Calculated properties

HSEsol gives a neutral Cu monovacancy in Ca2Pt3Cu (R-3m) (24-atom supercell) a mean density of states in a window of roughly ±0.4 eV centred on EF of 0.401 states/eV per atom.